Relaxed structures from a DFT study of these cases:
- a 2-atom Mg cluster on TiN(111), with a full layer of O in the places of the next N
- a single Mg adatom on TiN(111), with a full layer of O in the places of the next N
- a 3-atom Mg cluster on TiN(111), with a full layer of O in the places of the next N
- a 4-atom Mg cluster on TiN(111), with a full layer of O in the places of the next N

They can include metastable forms and reference structures, such as a clean host or a free molecule. Learned potentials proposed many of the starting structures, and made any amorphous part.

A slab (Mg3N36O24Ti48), relaxed in RPBE with the first 48 atoms held:
111
Lattice="10.3475 0 0 -5.1737 8.9612 0 0 0 27.7" pbc="T T F"
O 1.725 0 2
O 6.898 0 2
O -0.862 1.494 2
O 4.311 1.494 2
O 1.725 2.987 2
O 6.898 2.987 2
O -0.862 4.481 2
O 4.311 4.481 2
O -3.449 5.974 2
O 1.725 5.974 2
O -0.862 7.468 2
O 4.311 7.468 2
Ti 3.449 0 2.95
Ti 8.623 0 2.95
Ti 0.862 1.494 2.95
Ti 6.036 1.494 2.95
Ti -1.725 2.987 2.95
Ti 3.449 2.987 2.95
Ti 0.862 4.481 2.95
Ti 6.036 4.481 2.95
Ti -1.725 5.974 2.95
Ti 3.449 5.974 2.95
Ti -4.312 7.468 2.95
Ti 0.862 7.468 2.95
N 0 0 4.17
N 5.174 0 4.17
N 2.587 1.494 4.17
N 7.761 1.494 4.17
N 0 2.987 4.17
N 5.174 2.987 4.17
N -2.587 4.481 4.17
N 2.587 4.481 4.17
N 0 5.974 4.17
N 5.174 5.974 4.17
N -2.587 7.468 4.17
N 2.587 7.468 4.17
Ti 1.725 0 5.389
Ti 6.898 0 5.389
Ti -0.862 1.494 5.389
Ti 4.311 1.494 5.389
Ti 1.725 2.987 5.389
Ti 6.898 2.987 5.389
Ti -0.862 4.481 5.389
Ti 4.311 4.481 5.389
Ti -3.449 5.974 5.389
Ti 1.725 5.974 5.389
Ti -0.862 7.468 5.389
Ti 4.311 7.468 5.389
N 3.446 0.006 6.647
N 0.859 1.488 6.644
N 6.036 1.494 6.647
N 3.456 2.988 6.644
N 8.62 2.981 6.644
N 0.862 4.481 6.638
N 6.042 4.481 6.647
N -1.728 5.98 6.644
N 3.456 5.974 6.644
N -4.311 7.468 6.647
N 0.859 7.474 6.644
N 3.446 8.956 6.647
Ti 5.166 0.005 7.904
Ti 2.578 1.51 7.889
Ti 7.761 1.485 7.904
Ti 0.002 2.99 7.873
Ti 5.182 2.992 7.904
Ti -2.569 4.481 7.889
Ti 2.584 4.481 7.873
Ti 0.001 5.972 7.873
Ti 5.182 5.97 7.904
Ti -2.587 7.477 7.904
Ti 2.578 7.452 7.889
Ti 5.166 8.957 7.904
N 9.473 1.472 9.131
N 1.73 2.979 9.113
N -0.872 4.481 9.113
N 4.336 4.481 9.131
N 1.73 5.983 9.113
N -0.875 7.489 9.131
N 6.896 0.003 9.15
N 4.315 1.494 9.151
N 6.897 2.984 9.151
N -3.45 5.977 9.151
N 4.315 7.467 9.15
N -3.451 8.959 9.151
Ti 0.862 4.481 10.203
Ti 0.834 1.457 10.31
Ti 8.605 2.945 10.311
Ti 3.495 2.993 10.31
Ti -1.742 6.017 10.31
Ti 3.495 5.969 10.31
Ti 0.834 7.505 10.31
Ti 3.437 0.022 10.413
Ti 6.036 1.494 10.435
Ti 6.062 4.481 10.412
Ti -4.311 7.468 10.435
Ti 3.437 8.94 10.412
O 5.167 -0.001 11.398
O 10.341 0.001 11.398
O 7.765 1.488 11.398
O 5.176 2.993 11.398
O 5.176 5.968 11.398
O -2.583 7.473 11.398
O 2.531 1.591 11.516
O 0.027 3.034 11.545
O -2.474 4.481 11.516
O 2.534 4.481 11.545
O 0.027 5.928 11.544
O 2.53 7.37 11.516
Mg 1.73 2.979 12.77
Mg -0.872 4.481 12.77
Mg 1.729 5.983 12.771

A slab (Mg3N36O24Ti48), relaxed in PBEsol with the first 48 atoms held:
111
Lattice="10.3475 0 0 -5.1737 8.9612 0 0 0 27.7" pbc="T T F"
O 1.725 0 2
O 6.898 0 2
O -0.862 1.494 2
O 4.311 1.494 2
O 1.725 2.987 2
O 6.898 2.987 2
O -0.862 4.481 2
O 4.311 4.481 2
O -3.449 5.974 2
O 1.725 5.974 2
O -0.862 7.468 2
O 4.311 7.468 2
Ti 3.449 0 2.95
Ti 8.623 0 2.95
Ti 0.862 1.494 2.95
Ti 6.036 1.494 2.95
Ti -1.725 2.987 2.95
Ti 3.449 2.987 2.95
Ti 0.862 4.481 2.95
Ti 6.036 4.481 2.95
Ti -1.725 5.974 2.95
Ti 3.449 5.974 2.95
Ti -4.312 7.468 2.95
Ti 0.862 7.468 2.95
N 0 0 4.17
N 5.174 0 4.17
N 2.587 1.494 4.17
N 7.761 1.494 4.17
N 0 2.987 4.17
N 5.174 2.987 4.17
N -2.587 4.481 4.17
N 2.587 4.481 4.17
N 0 5.974 4.17
N 5.174 5.974 4.17
N -2.587 7.468 4.17
N 2.587 7.468 4.17
Ti 1.725 0 5.389
Ti 6.898 0 5.389
Ti -0.862 1.494 5.389
Ti 4.311 1.494 5.389
Ti 1.725 2.987 5.389
Ti 6.898 2.987 5.389
Ti -0.862 4.481 5.389
Ti 4.311 4.481 5.389
Ti -3.449 5.974 5.389
Ti 1.725 5.974 5.389
Ti -0.862 7.468 5.389
Ti 4.311 7.468 5.389
N 3.446 0.005 6.603
N 0.859 1.488 6.6
N 6.036 1.494 6.602
N 3.456 2.987 6.6
N 8.619 2.981 6.6
N 0.862 4.481 6.595
N 6.042 4.481 6.603
N -1.728 5.981 6.6
N 3.456 5.974 6.6
N -4.311 7.468 6.602
N 0.859 7.474 6.6
N 3.446 8.956 6.603
Ti 5.166 0.006 7.829
Ti 2.579 1.508 7.817
Ti 7.76 1.484 7.829
Ti 0 2.988 7.801
Ti 5.183 2.991 7.829
Ti -2.571 4.481 7.817
Ti 2.586 4.481 7.801
Ti 0 5.973 7.801
Ti 5.183 5.97 7.829
Ti -2.588 7.477 7.829
Ti 2.579 7.454 7.816
Ti 5.166 8.956 7.829
N 6.896 0.003 9.044
N 4.315 1.494 9.044
N 9.471 1.47 9.025
N 1.731 2.976 9.008
N 6.897 2.984 9.044
N -0.875 4.481 9.007
N 4.339 4.481 9.025
N -3.45 5.978 9.044
N 1.731 5.985 9.007
N -0.876 7.492 9.025
N 4.315 7.467 9.044
N -3.452 8.959 9.044
Ti 0.862 4.481 10.061
Ti 0.831 1.453 10.177
Ti 8.603 2.94 10.177
Ti 3.499 2.994 10.177
Ti -1.744 6.021 10.177
Ti 3.499 5.968 10.177
Ti 0.832 7.508 10.177
Ti 3.436 0.024 10.275
Ti 6.036 1.494 10.296
Ti 6.064 4.481 10.275
Ti -4.311 7.468 10.296
Ti 3.436 8.938 10.275
O 5.167 0 11.231
O 10.34 0.001 11.231
O 7.765 1.488 11.231
O 5.177 2.994 11.231
O 5.177 5.968 11.231
O -2.583 7.474 11.231
O 2.527 1.598 11.345
O -2.466 4.481 11.345
O 2.527 7.364 11.345
O 0.029 3.037 11.367
O 2.529 4.481 11.367
O 0.029 5.924 11.367
Mg 1.724 2.989 12.556
Mg -0.86 4.481 12.556
Mg 1.723 5.972 12.556

A slab (Mg3N36O24Ti48, net moment 0.9 μB), relaxed in RPBE with the first 48 atoms held:
111
Lattice="10.3475 0 0 -5.1737 8.9612 0 0 0 27.7" pbc="T T F"
O 1.725 0 2
O 6.898 0 2
O -0.862 1.494 2
O 4.311 1.494 2
O 1.725 2.987 2
O 6.898 2.987 2
O -0.862 4.481 2
O 4.311 4.481 2
O -3.449 5.974 2
O 1.725 5.974 2
O -0.862 7.468 2
O 4.311 7.468 2
Ti 3.449 0 2.95
Ti 8.623 0 2.95
Ti 0.862 1.494 2.95
Ti 6.036 1.494 2.95
Ti -1.725 2.987 2.95
Ti 3.449 2.987 2.95
Ti 0.862 4.481 2.95
Ti 6.036 4.481 2.95
Ti -1.725 5.974 2.95
Ti 3.449 5.974 2.95
Ti -4.312 7.468 2.95
Ti 0.862 7.468 2.95
N 0 0 4.17
N 5.174 0 4.17
N 2.587 1.494 4.17
N 7.761 1.494 4.17
N 0 2.987 4.17
N 5.174 2.987 4.17
N -2.587 4.481 4.17
N 2.587 4.481 4.17
N 0 5.974 4.17
N 5.174 5.974 4.17
N -2.587 7.468 4.17
N 2.587 7.468 4.17
Ti 1.725 0 5.389
Ti 6.898 0 5.389
Ti -0.862 1.494 5.389
Ti 4.311 1.494 5.389
Ti 1.725 2.987 5.389
Ti 6.898 2.987 5.389
Ti -0.862 4.481 5.389
Ti 4.311 4.481 5.389
Ti -3.449 5.974 5.389
Ti 1.725 5.974 5.389
Ti -0.862 7.468 5.389
Ti 4.311 7.468 5.389
N 0.856 1.493 6.644
N 6.041 1.496 6.64
N 3.448 2.991 6.635
N 0.862 4.481 6.647
N 6.038 4.48 6.644
N -1.72 5.969 6.643
N 3.449 5.977 6.647
N 0.865 7.468 6.643
N 6.031 7.467 6.638
N -1.728 8.958 6.635
N 8.621 0.003 6.65
N -1.722 2.988 6.653
Ti 5.175 0.007 7.866
Ti 2.587 1.509 7.864
Ti 7.751 1.499 7.901
Ti 0.012 2.982 7.903
Ti 5.169 2.984 7.878
Ti -2.593 4.49 7.898
Ti 2.589 4.475 7.881
Ti 0.006 5.979 7.901
Ti 5.181 5.982 7.884
Ti -2.599 7.452 7.867
Ti 2.583 7.464 7.897
Ti 5.174 8.952 7.902
N 4.336 1.507 9.096
N 1.712 2.987 9.143
N 6.909 2.977 9.142
N 4.311 4.479 9.116
N -3.44 5.989 9.147
N 1.711 5.974 9.143
N -0.848 7.443 9.109
N 4.317 7.481 9.146
N -3.482 8.954 9.11
N 6.891 0.007 9.159
N 9.482 1.494 9.161
N -0.855 4.48 9.162
Ti -1.731 8.957 10.14
Ti 3.425 2.946 10.293
Ti 6.066 4.473 10.293
Ti 3.431 6.006 10.296
Ti 8.639 0.008 10.422
Ti 0.864 1.488 10.399
Ti 6.028 1.506 10.401
Ti -1.709 2.993 10.43
Ti 0.88 4.499 10.413
Ti -1.724 5.971 10.408
Ti 6.028 7.437 10.406
Ti 0.871 7.485 10.408
O 2.632 1.412 11.444
O 7.746 1.502 11.389
O 0.017 2.981 11.389
O -2.587 4.488 11.382
O 0.001 5.994 11.397
O 2.579 7.469 11.382
O -5.16 8.951 11.4
O 5.075 0.003 11.46
O 5.129 3.046 11.477
O 2.67 4.476 11.479
O 5.135 5.904 11.499
O -2.538 7.546 11.481
Mg 4.307 4.484 12.716
Mg -1.724 8.949 12.783
Mg 3.876 2.254 14.738

A slab (Mg3N36O24Ti48, net moment 0.9 μB), relaxed in PBEsol with the first 48 atoms held:
111
Lattice="10.3475 0 0 -5.1737 8.9612 0 0 0 27.7" pbc="T T F"
O 1.725 0 2
O 6.898 0 2
O -0.862 1.494 2
O 4.311 1.494 2
O 1.725 2.987 2
O 6.898 2.987 2
O -0.862 4.481 2
O 4.311 4.481 2
O -3.449 5.974 2
O 1.725 5.974 2
O -0.862 7.468 2
O 4.311 7.468 2
Ti 3.449 0 2.95
Ti 8.623 0 2.95
Ti 0.862 1.494 2.95
Ti 6.036 1.494 2.95
Ti -1.725 2.987 2.95
Ti 3.449 2.987 2.95
Ti 0.862 4.481 2.95
Ti 6.036 4.481 2.95
Ti -1.725 5.974 2.95
Ti 3.449 5.974 2.95
Ti -4.312 7.468 2.95
Ti 0.862 7.468 2.95
N 0 0 4.17
N 5.174 0 4.17
N 2.587 1.494 4.17
N 7.761 1.494 4.17
N 0 2.987 4.17
N 5.174 2.987 4.17
N -2.587 4.481 4.17
N 2.587 4.481 4.17
N 0 5.974 4.17
N 5.174 5.974 4.17
N -2.587 7.468 4.17
N 2.587 7.468 4.17
Ti 1.725 0 5.389
Ti 6.898 0 5.389
Ti -0.862 1.494 5.389
Ti 4.311 1.494 5.389
Ti 1.725 2.987 5.389
Ti 6.898 2.987 5.389
Ti -0.862 4.481 5.389
Ti 4.311 4.481 5.389
Ti -3.449 5.974 5.389
Ti 1.725 5.974 5.389
Ti -0.862 7.468 5.389
Ti 4.311 7.468 5.389
N 8.621 0.004 6.604
N 0.855 1.492 6.598
N 6.041 1.497 6.595
N -1.722 2.988 6.608
N 3.449 2.992 6.591
N 0.862 4.481 6.602
N 6.038 4.48 6.598
N -1.72 5.969 6.598
N 3.448 5.976 6.602
N 0.865 7.467 6.597
N 6.03 7.467 6.593
N -1.728 8.958 6.59
Ti 5.18 0.008 7.792
Ti 2.585 1.51 7.791
Ti 7.75 1.497 7.825
Ti 0.013 2.984 7.827
Ti 5.172 2.985 7.806
Ti -2.591 4.489 7.821
Ti 2.587 4.474 7.809
Ti 0.006 5.976 7.824
Ti 5.181 5.98 7.81
Ti -2.601 7.45 7.793
Ti 2.581 7.468 7.82
Ti 5.173 8.953 7.825
N 4.338 1.509 8.99
N 1.712 2.987 9.039
N 6.909 2.976 9.036
N 4.31 4.478 9.011
N -3.44 5.989 9.039
N 1.71 5.973 9.035
N -0.847 7.442 8.999
N 4.317 7.481 9.037
N -3.485 8.953 9.001
N 6.891 0.008 9.053
N 9.483 1.494 9.052
N -0.854 4.48 9.053
Ti -1.731 8.958 10.001
Ti 3.424 2.942 10.162
Ti 6.073 4.475 10.16
Ti 3.427 6.011 10.159
Ti 8.636 0.008 10.283
Ti 0.865 1.487 10.263
Ti 6.028 1.505 10.265
Ti -1.71 2.992 10.289
Ti 0.879 4.497 10.278
Ti -1.723 5.969 10.266
Ti 6.028 7.441 10.264
Ti 0.869 7.482 10.267
O 7.747 1.502 11.221
O 0.016 2.981 11.22
O -2.586 4.487 11.215
O -0.001 5.995 11.227
O 2.579 7.468 11.214
O -5.159 8.952 11.23
O 5.066 0 11.288
O 2.638 1.402 11.28
O 5.125 3.051 11.312
O 2.676 4.477 11.308
O 5.133 5.904 11.323
O -2.535 7.549 11.304
Mg 4.309 4.5 12.506
Mg -1.724 8.923 12.592
Mg 3.889 2.257 14.37

A slab (Mg4N36O24Ti48, net moment 0.9 μB), relaxed in r2SCAN+rVV10 with the first 48 atoms held:
112
Lattice="10.3475 0 0 -5.1737 8.9612 0 0 0 27.7" pbc="T T F"
O 1.725 0 2
O 6.898 0 2
O -0.862 1.494 2
O 4.311 1.494 2
O 1.725 2.987 2
O 6.898 2.987 2
O -0.862 4.481 2
O 4.311 4.481 2
O -3.449 5.974 2
O 1.725 5.974 2
O -0.862 7.468 2
O 4.311 7.468 2
Ti 3.449 0 2.95
Ti 8.623 0 2.95
Ti 0.862 1.494 2.95
Ti 6.036 1.494 2.95
Ti -1.725 2.987 2.95
Ti 3.449 2.987 2.95
Ti 0.862 4.481 2.95
Ti 6.036 4.481 2.95
Ti -1.725 5.974 2.95
Ti 3.449 5.974 2.95
Ti -4.312 7.468 2.95
Ti 0.862 7.468 2.95
N 0 0 4.17
N 5.174 0 4.17
N 2.587 1.494 4.17
N 7.761 1.494 4.17
N 0 2.987 4.17
N 5.174 2.987 4.17
N -2.587 4.481 4.17
N 2.587 4.481 4.17
N 0 5.974 4.17
N 5.174 5.974 4.17
N -2.587 7.468 4.17
N 2.587 7.468 4.17
Ti 1.725 0 5.389
Ti 6.898 0 5.389
Ti -0.862 1.494 5.389
Ti 4.311 1.494 5.389
Ti 1.725 2.987 5.389
Ti 6.898 2.987 5.389
Ti -0.862 4.481 5.389
Ti 4.311 4.481 5.389
Ti -3.449 5.974 5.389
Ti 1.725 5.974 5.389
Ti -0.862 7.468 5.389
Ti 4.311 7.468 5.389
N 3.446 0.004 6.619
N 0.864 1.489 6.62
N 6.036 1.492 6.618
N 3.454 2.987 6.612
N 8.62 2.98 6.611
N 0.868 4.479 6.613
N 6.043 4.482 6.616
N -1.727 5.983 6.614
N 3.454 5.979 6.617
N -4.312 7.471 6.619
N 0.858 7.471 6.616
N 3.448 8.955 6.617
Ti 7.766 1.483 7.848
Ti -0.01 2.992 7.829
Ti 5.174 2.994 7.848
Ti -2.564 4.479 7.833
Ti 2.6 4.479 7.836
Ti 0 5.962 7.832
Ti 5.17 0.003 7.868
Ti 10.339 0.004 7.868
Ti 2.59 1.508 7.852
Ti 5.184 5.966 7.854
Ti -2.59 7.477 7.858
Ti 2.572 7.464 7.852
N -0.875 4.491 9.044
N 1.729 5.987 9.049
N 4.298 1.491 9.072
N 9.476 1.465 9.06
N 1.744 2.979 9.053
N 6.909 2.989 9.055
N 4.326 4.484 9.053
N -3.445 5.994 9.07
N -0.882 7.48 9.073
N 4.312 7.475 9.09
N 1.735 8.95 9.074
N -3.449 8.958 9.09
Ti 0.862 4.48 10.116
Ti 6.013 1.449 10.22
Ti 0.836 1.465 10.228
Ti -1.691 2.953 10.175
Ti 3.533 2.997 10.245
Ti 6.03 4.516 10.228
Ti -1.74 6.012 10.234
Ti 3.496 5.97 10.223
Ti 0.827 7.504 10.242
Ti 3.429 0.03 10.339
Ti 3.414 8.953 10.337
Ti -4.32 7.485 10.365
O 5.166 0.002 11.282
O 10.336 0.008 11.285
O 5.183 5.969 11.276
O -2.591 7.466 11.284
O 2.537 1.607 11.405
O 7.718 1.559 11.367
O 0.042 3.049 11.421
O 5.278 2.995 11.387
O 2.536 4.479 11.408
O 0.03 5.904 11.44
O 2.52 7.36 11.402
O -2.511 4.402 11.457
Mg 6.884 2.928 12.596
Mg 1.733 2.993 12.617
Mg 1.753 5.963 12.625
Mg -0.843 4.48 12.693

A slab (Mg4N36O24Ti48), relaxed in r2SCAN+rVV10 with the first 48 atoms held:
112
Lattice="10.3475 0 0 -5.1737 8.9612 0 0 0 27.7" pbc="T T F"
O 1.725 0 2
O 6.898 0 2
O -0.862 1.494 2
O 4.311 1.494 2
O 1.725 2.987 2
O 6.898 2.987 2
O -0.862 4.481 2
O 4.311 4.481 2
O -3.449 5.974 2
O 1.725 5.974 2
O -0.862 7.468 2
O 4.311 7.468 2
Ti 3.449 0 2.95
Ti 8.623 0 2.95
Ti 0.862 1.494 2.95
Ti 6.036 1.494 2.95
Ti -1.725 2.987 2.95
Ti 3.449 2.987 2.95
Ti 0.862 4.481 2.95
Ti 6.036 4.481 2.95
Ti -1.725 5.974 2.95
Ti 3.449 5.974 2.95
Ti -4.312 7.468 2.95
Ti 0.862 7.468 2.95
N 0 0 4.17
N 5.174 0 4.17
N 2.587 1.494 4.17
N 7.761 1.494 4.17
N 0 2.987 4.17
N 5.174 2.987 4.17
N -2.587 4.481 4.17
N 2.587 4.481 4.17
N 0 5.974 4.17
N 5.174 5.974 4.17
N -2.587 7.468 4.17
N 2.587 7.468 4.17
Ti 1.725 0 5.389
Ti 6.898 0 5.389
Ti -0.862 1.494 5.389
Ti 4.311 1.494 5.389
Ti 1.725 2.987 5.389
Ti 6.898 2.987 5.389
Ti -0.862 4.481 5.389
Ti 4.311 4.481 5.389
Ti -3.449 5.974 5.389
Ti 1.725 5.974 5.389
Ti -0.862 7.468 5.389
Ti 4.311 7.468 5.389
N 8.627 0.001 6.606
N 0.867 1.496 6.621
N 6.034 1.498 6.606
N -1.723 2.99 6.613
N 3.451 2.988 6.619
N 0.869 4.476 6.613
N 6.036 4.486 6.621
N -1.732 5.978 6.613
N 3.45 5.969 6.614
N -4.312 7.47 6.619
N 0.858 7.46 6.608
N -1.73 8.959 6.614
Ti 5.177 0.013 7.82
Ti 10.339 0.006 7.838
Ti 7.758 1.488 7.82
Ti -0.005 3.001 7.843
Ti 5.183 2.983 7.838
Ti -2.573 4.483 7.843
Ti -0.017 5.945 7.831
Ti 2.596 7.477 7.82
Ti 2.598 1.489 7.86
Ti 2.59 4.475 7.867
Ti 5.164 5.981 7.86
Ti -2.594 7.467 7.867
N 6.906 0.014 9.015
N 9.487 1.486 9.049
N 6.891 2.985 9.049
N 1.738 5.941 9.046
N -0.898 7.463 9.046
N 4.311 1.491 9.083
N 1.739 2.999 9.085
N -0.848 4.506 9.08
N 4.299 4.477 9.081
N -3.446 5.993 9.085
N 4.309 7.466 9.083
N -3.446 8.949 9.081
Ti 0.855 7.454 10.059
Ti 6.019 1.448 10.22
Ti 0.922 1.496 10.22
Ti -1.709 3.013 10.153
Ti 6.008 4.533 10.22
Ti 3.418 8.924 10.22
Ti 3.469 3.001 10.336
Ti 0.852 4.462 10.328
Ti -1.736 5.956 10.328
Ti 3.441 5.979 10.329
Ti -4.309 7.492 10.336
Ti -1.717 8.957 10.329
O 2.602 1.486 11.272
O 2.584 4.49 11.29
O 5.159 5.983 11.272
O -2.578 7.47 11.29
O 2.482 7.473 11.323
O 0.057 8.873 11.323
O 10.286 0.091 11.375
O 7.8 1.561 11.414
O -0.041 2.911 11.371
O 5.283 2.98 11.375
O 7.715 4.407 11.371
O 0.049 6.06 11.367
Mg -0.816 1.506 12.591
Mg 6.886 3.033 12.591
Mg 0.854 7.454 12.683
Mg 7.174 0.476 14.469

A slab (Mg4N36O24Ti48), relaxed in r2SCAN+rVV10 with the first 48 atoms held:
112
Lattice="10.3475 0 0 -5.1737 8.9612 0 0 0 27.7" pbc="T T F"
O 1.725 0 2
O 6.898 0 2
O -0.862 1.494 2
O 4.311 1.494 2
O 1.725 2.987 2
O 6.898 2.987 2
O -0.862 4.481 2
O 4.311 4.481 2
O -3.449 5.974 2
O 1.725 5.974 2
O -0.862 7.468 2
O 4.311 7.468 2
Ti 3.449 0 2.95
Ti 8.623 0 2.95
Ti 0.862 1.494 2.95
Ti 6.036 1.494 2.95
Ti -1.725 2.987 2.95
Ti 3.449 2.987 2.95
Ti 0.862 4.481 2.95
Ti 6.036 4.481 2.95
Ti -1.725 5.974 2.95
Ti 3.449 5.974 2.95
Ti -4.312 7.468 2.95
Ti 0.862 7.468 2.95
N 0 0 4.17
N 5.174 0 4.17
N 2.587 1.494 4.17
N 7.761 1.494 4.17
N 0 2.987 4.17
N 5.174 2.987 4.17
N -2.587 4.481 4.17
N 2.587 4.481 4.17
N 0 5.974 4.17
N 5.174 5.974 4.17
N -2.587 7.468 4.17
N 2.587 7.468 4.17
Ti 1.725 0 5.389
Ti 6.898 0 5.389
Ti -0.862 1.494 5.389
Ti 4.311 1.494 5.389
Ti 1.725 2.987 5.389
Ti 6.898 2.987 5.389
Ti -0.862 4.481 5.389
Ti 4.311 4.481 5.389
Ti -3.449 5.974 5.389
Ti 1.725 5.974 5.389
Ti -0.862 7.468 5.389
Ti 4.311 7.468 5.389
N 8.625 0.004 6.614
N 0.865 1.492 6.619
N 6.042 1.491 6.619
N 3.451 2.98 6.604
N 8.622 2.986 6.618
N 0.858 4.48 6.61
N 6.046 4.478 6.611
N -1.728 5.98 6.62
N 3.45 5.982 6.604
N -4.31 7.474 6.617
N 0.853 7.47 6.616
N -1.725 8.956 6.624
Ti 2.596 1.498 7.841
Ti -0.007 2.99 7.84
Ti 5.165 2.986 7.83
Ti 2.595 4.476 7.804
Ti 5.189 5.963 7.819
Ti 2.574 7.483 7.823
Ti -0.004 0.008 7.87
Ti 5.178 0.01 7.867
Ti 7.775 1.484 7.852
Ti -2.575 4.48 7.853
Ti -0.003 5.963 7.852
Ti -2.603 7.466 7.871
N 4.326 4.467 9.012
N 1.697 5.995 9.027
N 4.306 1.478 9.063
N 9.479 1.483 9.076
N 1.738 2.989 9.054
N 6.91 2.988 9.06
N -0.875 4.499 9.069
N -3.445 5.987 9.086
N -0.872 7.467 9.106
N 4.317 7.492 9.051
N 1.736 8.943 9.089
N -3.441 8.954 9.088
Ti 3.444 5.977 10.054
Ti 0.839 1.448 10.246
Ti 6.022 1.473 10.223
Ti -1.65 2.988 10.24
Ti 3.521 2.978 10.202
Ti 0.838 4.507 10.195
Ti 6.018 4.525 10.222
Ti 3.432 0.011 10.335
Ti 8.598 0.023 10.332
Ti -1.726 5.969 10.347
Ti 0.851 7.48 10.345
Ti 6.025 7.468 10.332
O 5.178 0.004 11.272
O 5.242 3 11.349
O 0.019 5.958 11.274
O 5.046 5.959 11.349
O -2.61 7.465 11.284
O 5.159 8.956 11.289
O 2.558 1.601 11.375
O 7.727 1.574 11.383
O 0.126 3.003 11.389
O 7.718 4.399 11.367
O 2.594 4.496 11.366
O 2.627 7.348 11.372
Mg 6.92 2.985 12.611
Mg 1.79 3.05 12.578
Mg 3.419 5.918 12.657
Mg 4.6 3.426 14.247

A slab (Mg4N36O24Ti48, net moment 0.8 μB), relaxed in RPBE with the first 48 atoms held:
112
Lattice="10.3475 0 0 -5.1737 8.9612 0 0 0 27.7" pbc="T T F"
O 1.725 0 2
O 6.898 0 2
O -0.862 1.494 2
O 4.311 1.494 2
O 1.725 2.987 2
O 6.898 2.987 2
O -0.862 4.481 2
O 4.311 4.481 2
O -3.449 5.974 2
O 1.725 5.974 2
O -0.862 7.468 2
O 4.311 7.468 2
Ti 3.449 0 2.95
Ti 8.623 0 2.95
Ti 0.862 1.494 2.95
Ti 6.036 1.494 2.95
Ti -1.725 2.987 2.95
Ti 3.449 2.987 2.95
Ti 0.862 4.481 2.95
Ti 6.036 4.481 2.95
Ti -1.725 5.974 2.95
Ti 3.449 5.974 2.95
Ti -4.312 7.468 2.95
Ti 0.862 7.468 2.95
N 0 0 4.17
N 5.174 0 4.17
N 2.587 1.494 4.17
N 7.761 1.494 4.17
N 0 2.987 4.17
N 5.174 2.987 4.17
N -2.587 4.481 4.17
N 2.587 4.481 4.17
N 0 5.974 4.17
N 5.174 5.974 4.17
N -2.587 7.468 4.17
N 2.587 7.468 4.17
Ti 1.725 0 5.389
Ti 6.898 0 5.389
Ti -0.862 1.494 5.389
Ti 4.311 1.494 5.389
Ti 1.725 2.987 5.389
Ti 6.898 2.987 5.389
Ti -0.862 4.481 5.389
Ti 4.311 4.481 5.389
Ti -3.449 5.974 5.389
Ti 1.725 5.974 5.389
Ti -0.862 7.468 5.389
Ti 4.311 7.468 5.389
N 6.036 1.491 6.649
N 3.453 2.987 6.644
N 8.621 2.98 6.644
N 0.866 4.479 6.646
N 6.041 4.482 6.647
N -1.727 5.981 6.647
N 3.453 5.977 6.649
N -4.312 7.47 6.65
N 0.857 7.47 6.648
N 3.447 8.955 6.649
N 3.446 0.004 6.65
N 0.863 1.49 6.652
Ti 5.168 0.002 7.916
Ti 10.338 0.001 7.917
Ti 2.587 1.506 7.903
Ti 7.764 1.484 7.899
Ti -0.009 2.991 7.887
Ti 5.176 2.993 7.898
Ti -2.568 4.478 7.886
Ti 2.596 4.479 7.892
Ti 0.001 5.963 7.889
Ti 5.184 5.967 7.904
Ti -2.591 7.477 7.909
Ti 2.573 7.463 7.902
N 4.297 1.491 9.142
N 9.475 1.468 9.136
N 1.742 2.98 9.129
N 6.907 2.988 9.128
N -0.873 4.488 9.12
N 4.325 4.483 9.124
N -3.447 5.992 9.144
N 1.727 5.985 9.124
N -0.882 7.478 9.147
N 1.733 8.95 9.144
N 4.311 7.475 9.161
N -3.451 8.957 9.162
Ti 0.861 4.481 10.223
Ti 0.841 1.465 10.318
Ti 6.014 1.455 10.307
Ti -1.703 2.958 10.273
Ti 3.52 2.991 10.332
Ti 6.024 4.51 10.32
Ti -1.741 6.009 10.323
Ti 3.491 5.974 10.31
Ti 0.832 7.503 10.331
Ti 3.436 0.021 10.429
Ti 3.42 8.956 10.426
Ti 6.027 7.481 10.455
O 5.167 0.002 11.404
O 10.336 0.006 11.408
O 5.179 5.968 11.398
O -2.591 7.465 11.408
O 7.72 1.548 11.496
O 2.543 1.591 11.534
O 5.261 2.992 11.515
O 2.549 4.478 11.543
O 2.529 7.376 11.53
O 0.035 3.038 11.552
O -2.525 4.407 11.595
O 0.025 5.917 11.576
Mg 6.868 2.916 12.755
Mg 1.74 2.98 12.779
Mg 1.765 5.977 12.787
Mg -0.853 4.486 12.864
